When La₂B₈O₁₅ (space group P2/c) is calculated with r²SCAN+U, at the ground state's structure, the estimated energy of the trivalent cerium 5d state below the bottom of the conduction band is 1.14 eV.
When the (101̄) face of MgHf₄MoN₆ (magnesium hafnium molybdenum nitride) (space group C2/m) is calculated with r²SCAN, the E_vac − EF is 2.16 eV.
We ran HSEsol on Ag₁₅Cd₈Ge₈BCSe₃₁ (space group P1) and found that its cell volume per atom is 24.8 Å³ per atom.
We ran r²SCAN on CsSc₃Th₂S₆ (cesium scandium thorium sulfide) (space group P3̄m1) and found that its formation energy per atom is -2.02 eV/atom.